DFT results

## Ca2Pd2Zn15 (space group R-3m)
r2SCAN meta-GGA results
Fermi-level density of states: 0.25 per eV per atom

## ZnAu3La3 (space group C2/m)
r2SCAN meta-GGA results
Fermi-level density of states: 0.82 per eV per atom